Calculated properties

[r2SCAN meta-GGA] orthorhombic ZrRhGa (Pnma): minimum rhodium–gallium bond distance d_min = 2.49 Å, minimum zirconium–gallium bond distance d_min = 2.87 Å
[r2SCAN meta-GGA] monoclinic Sc₆AuAs₂Se₃ (C2/m): absorption cross section per unit volume of a small sphere in water from 400 to 700 nm = 18 μm²/μm³, absorption cross section per unit volume of a small sphere in water from 700 to 1350 nm = 12 μm²/μm³
[r2SCAN+rVV10] monoclinic CsLiLaCl₅ (C2/c): modulus of the lithium nuclear quadrupole coupling e²Qq/h = 0.035 MHz, highest pure quadrupole resonance frequency of lithium = 0.019 MHz, principal component of the electric field gradient at the lanthanum site = -5.04 ×10²¹ V/m², La-site field-gradient asymmetry parameter = 0.64, modulus of the lanthanum nuclear quadrupole coupling e²Qq/h = 25.1 MHz, highest pure quadrupole resonance frequency of lanthanum = 5.15 MHz
[r2SCAN meta-GGA] D0c Pt₃Al: principal component of the electric field gradient at the aluminum site = -1.24 ×10²¹ V/m², Al-site field-gradient asymmetry parameter = 0.00, modulus of the aluminum nuclear quadrupole coupling e²Qq/h = 4.38 MHz, highest pure quadrupole resonance frequency of aluminum = 1.31 MHz
[r2SCAN meta-GGA] Cu8SnS8 (P-4m2): plasma energy = 2.78 eV, Fermi velocity vF (rms) = 2.78 ×10⁵ m/s, electrical resistivity times electron MFP = 19.7 ×10⁻¹⁶ Ω m², ωp,min = 2.46 eV, largest principal plasma frequency = 2.93 eV, resistivity–mean free path product along the best axis = 18.2 ×10⁻¹⁶ Ω m²
[r2SCAN meta-GGA] monoclinic Sc₃CoSi₃ (C2/m): Sc 3d electron count per atom (filled states) = 1.9, occupied Sc 3d band center relative to the Fermi level = -1.90 eV, Co 3d electron count per atom (filled states) = 8.0, occupied Co 3d band center relative to the Fermi level = -2.00 eV, Si 3p electron count per atom (filled states) = 3.2, occupied Si 3p band center relative to the Fermi level = -3.16 eV
[r2SCAN+rVV10] monoclinic Ba₂GaSnN (P2₁/m): D(EF) with spin-orbit interaction = 0.07 per eV per atom
[r2SCAN meta-GGA] orthorhombic CaPdGa₂ (Cmcm): bulk modulus B0 = 68 GPa
[r2SCAN meta-GGA] cubic Ag₂PdSn (F4̄3m): plasma energy = 7.43 eV, Fermi velocity vF (rms) = 10.9 ×10⁵ m/s, electrical resistivity times electron MFP = 9.73 ×10⁻¹⁶ Ω m²
[r2SCAN meta-GGA] cubic YbB₆ (Pm3̄m): principal component of the electric field gradient at the ytterbium site = 0.00 ×10²¹ V/m², principal component of the electric field gradient at the boron site = -1.25 ×10²¹ V/m², B-site field-gradient asymmetry parameter = 0.00, modulus of the boron nuclear quadrupole coupling e²Qq/h = 1.23 MHz, highest pure quadrupole resonance frequency of boron = 0.613 MHz
[HSE06 hybrid DFT] trigonal AlPaVO₆ (P312): theoretical band gap in the presence of spin-orbit coupling = 2.75 eV
[r2SCAN meta-GGA] hexagonal Y₃RuIn₅ (P6̄2m): L* = 76, CIE 1976 a* coordinate = -1, b* coordinate in CIELAB colour space = 0.00, C*ab = 1
[r2SCAN meta-GGA] Mn2ZrAl (Fm-3m): D(EF) = 0.76 per eV per atom
[r2SCAN meta-GGA] tetragonal HfZrPd₄Zn₂ (P4/mmm): shear modulus = 28.3 GPa, Young's modulus = 80.1 GPa, Poisson's ratio = 0.42, calculated density = 10.6 g/cm³, modulus of hydrostatic compression = 160 GPa, universal elastic anisotropy (AU) = 2.1
[r2SCAN+U] rhombohedral NiCr₂GeO₆ (R3): stiffness coefficient c11 = 390 GPa, stiffness coefficient c12 = 162 GPa, stiffness coefficient c13 = 147 GPa, stiffness coefficient c33 = 351 GPa, stiffness coefficient c44 = 127 GPa, stiffness coefficient c14 = -1.6 GPa
[r2SCAN meta-GGA] SrGa2H2 (P-3m1): interband imaginary permittivity ε″ at 0.5 eV = 3.0, interband imaginary permittivity ε″ at 0.75 eV = 0.51, interband imaginary permittivity ε″ at 1 eV = 3.8, interband imaginary permittivity ε″ at 1.25 eV = 7.0, interband imaginary permittivity ε″ at 1.5 eV = 13, interband imaginary permittivity ε″ at 2 eV = 12